reaction Ru(C2H5)Cp(CO)2* → RuCp(CO)2* + C2H5* on Ru(0001) precovered with 7.5 CO per nm², A = 1.59 nm²; rev-vdW-DF2 (remark: this method missed its lab check on clean surfaces' barriers); activation energy (E_a) relative to the adsorbed reactant state: 0.50 eV; transition-state energy relative to the gas-phase reactant: -2.00 eV; E_TS(covered) − E_TS(clean), both relative to the gas phase: 0.38 eV
the reaction HCOOH* → COOH* + H* on Rh(111) precovered with 1.3 acac per nm², 1.57 nm² cell, acac: acetylacetonate; harmonic transition-state theory on r2SCAN+rVV10//rev-vdW-DF2 (remark: the same calculation in rev-vdW-DF2 missed its lab check on clean surfaces' barriers; the slab's lower magnetic state isn't used); decadic logarithm of the forward rate coefficient in s⁻¹ at 200 °C: 9.0; decadic logarithm of the forward rate coefficient in s⁻¹ at 300 °C: 9.6; decadic logarithm of the forward rate coefficient in s⁻¹ at 400 °C: 10.1; log10 of the reverse rate constant in s⁻¹ at 300 °C, per site at unit coverages: 2.2
3C-SiC (F-43m) with Tl on 3.12% of the C sites (1.5×10²¹ cm⁻³), periodic array of neutral dopants, at the undoped r2SCAN lattice, no spin-orbit coupling; LAK on r2SCAN geometries (remark: not checked against measurements); doping-induced shift of the lowest level of the split valence band edge (majority spin): -0.288 eV; majority-spin spectral weight of the lowest VBM sublevel: 80 %; energy shift on doping of the second-lowest component of the split valence band maximum in the majority-spin channel: 1.719 eV; majority-spin spectral weight of the second-lowest level of the split valence band edge: 15 %
surface-fluorinated α-Al2O3(0001), 10.2 F nm⁻², ligand transfer F* + SiHCl(CH3)2 → H* + SiFCl(CH3)2, which hands H to a top Al atom (originally bonded to 2 O and 2 F), cell area 1.37 nm²; r2SCAN+rVV10 (remark: the starting site has a lower form); Bader charge of the reacting Al atom in the activated complex: 2.57 e; Bader charge of the reacting F atom in the activated complex: -0.90 e; Bader charge of the reacting Si atom in the activated complex: 2.95 e; Bader charge of the reacting H atom in the activated complex: -0.75 e
bare wurtzite ZnO(10-10), ordered monolayer of the phosphonic acid C2H7O3P (R-PO(OH)2 → RPO3H* + H*, R = ethyl, H* on a surface anion), 2.98 molecules per nm², 1 per cell; rev-vdW-DF2 (remark: this kind of calculation missed its lab check); d_SAM (top uncoated-surface atom to top adsorbate atom, excl. H): 4.4 angstrom
elementary step N2O(ads) → NO(ads) + N(ads) on Mo(110) at a toluene precoverage of 1.1 nm⁻², A = 1.75 nm²; harmonic transition-state theory on rev-vdW-DF2 (remark: this method missed its lab check on clean surfaces' barriers; an adsorbed state may be short-lived; it may split as it lands); decadic logarithm of the forward rate coefficient in s⁻¹ at 200 °C: 13.0; decadic logarithm of the forward rate coefficient in s⁻¹ at 300 °C: 13.1; decadic logarithm of the forward rate coefficient in s⁻¹ at 400 °C: 13.1
SiMe4 adsorbed on bare monoclinic HfO2(001), adsorbed as the whole molecule, 0.95 per square nanometre; r2SCAN+rVV10 (remark: the surface is metastable, as it has a lower form); net Bader charge of the adsorbate: 0.04 e; VL shift upon adsorption: -0.63 eV
TiN (space group #225), P bound to the N vacancy, P neighboring 6 Ti, incl. N vacancy formation, μ_P from P2(g), μ_N from pure N; r2SCAN+rVV10 on rescaled r2SCAN geometries (remark: not checked against measurements); heat of solution without zero-point correction: 3.53 eV; ZPE-corrected solution energy (ZPE from r2SCAN): 3.59 eV
gaseous ReBr5, name: rhenium pentabromide; G0W0@ωB97X-D3(BJ)//ωB97X-D3(BJ) (remark: not checked against measurements); ionisation energy of occupied level 7, counted from the highest, degenerate levels grouped: 11.3 eV; ionisation energy of occupied level 8, counted from the highest, degenerate levels grouped: 12.3 eV; ionisation energy of occupied level 9, counted from the highest, degenerate levels grouped: 12.8 eV; ionisation energy of occupied level 10, counted from the highest, degenerate levels grouped: 13.2 eV; ionisation energy of occupied level 11, counted from the highest, degenerate levels grouped: 13.6 eV; ionisation energy of occupied level 12, counted from the highest, degenerate levels grouped: 13.7 eV
1:1 complex formation in water (Ge(OH)4 + C6H5NO2 ⇄ Ge(C6H4NO2)(OH)3(H2O)), ligand, in any protonation state: picolinate; ωB97M-V/SMD//B3LYP-D4 with 12 explicit outer waters (remark: not checked against measurements, and ωB97M-V/SMD's mean absolute error on binding constants is 2.5 log units); log K at 25 °C: 4.0; standard reaction free energy ΔG° at 25 °C: -22.6 kJ mol⁻¹
the reaction Si2H6* + Br* → SiH3SiH2* + HBr* on Si-terminated Mo3Si(110) precovered with 7.4 Br per nm², 1.35 nm² cell; r2SCAN+rVV10//rev-vdW-DF2 (remark: the same calculation in rev-vdW-DF2 missed its lab check on clean surfaces' barriers; the layer rearranges into a higher form than its reference, and a lower one may exist; the barrier may be too low, as DFT didn't follow the whole path); energy barrier measured from the isolated adsorbed reactants: 1.46 eV
B-site Zr substitutional in a freestanding hexagonal BN sheet; r2SCAN+rVV10 + SOC (remark: the conduction band edge is a weakly bound state; such values missed their lab check); (+/0) level's depth below the conduction band minimum: 3.66 eV
β-Si3N4, Ti substituting for Si adjacent to C substituting for Si, spin magnetic moments of 0 and 1 μB in charge states -2 and -3, respectively, metastable in charge state -2; DFT-r2SCAN (remark: it has rearranged away from the named sites; such energies were too low in their lab check); vertical emission energy for recombination of a conduction band electron with the defect in charge state -2: 0.18 eV; E_opt (vertical), electron photoionization to the conduction band from charge -3: 1.47 eV; vertical luminescence energy for valence-band hole capture, initial defect charge -3: 3.52 eV; vertical hole photoionization energy of the defect in charge state -2: 4.81 eV
monoclinic Ga2O3, Zn substituting for Ga adjacent to Fe substituting for Ga, charge +1, spin 3/2, on the Ga site with 4 O at a mean 1.84 Å and the Ga site with 6 O at a mean 2.00 Å, about C1 symmetry, nucleus: O with 1 Fe at 1.72 Å, 1 Zn at 2.07 Å and 1 Ga at 2.10 Å, 1.72 Å from the atom with the most spin; PBEsol on HSE06 geometries (remark: the ground state is unsure); isotropic ¹⁷O hyperfine constant A_iso: -6.68 MHz; axial component of the ¹⁷O hyperfine tensor, (A∥ − A_iso)/2: 11.1 MHz; ¹⁷O nuclear quadrupole coupling e²Qq/h: -4.02 MHz; integrated spin magnetization in the atom's Voronoi volume: 0.342 electrons
rock-salt MgO with 1 Al on Mg sites and 1 N on O sites in a 16-formula-unit supercell, zero-stress geometry in I4mm, lowest-energy atomic arrangement found, axes chosen so that a_pc ≤ b_pc ≤ c_pc; DFT-PBEsol (remark: the same calculation in PBEsol on the r2SCAN+rVV10 structure missed its lab check); high-frequency dielectric constant along a: 3.32; ε^∞_bb: 3.31; optical permittivity ε_∞ along c: 3.31
AlOs (space group #221), unsupported 0.78-nm-thick nanosheet with (111) faces, made, 9 atomic layers, symmetric Al termination; PBEsol on rescaled r2SCAN geometries (remark: not checked against measurements); energy per atom relative to the bulk crystal at 0 K (excess atoms referenced to Al metal): 0.492 eV per atom; excess energy normalised by nominal surface area (T = 0 K, extra atoms referred to aluminum metal): 2.28 J m-2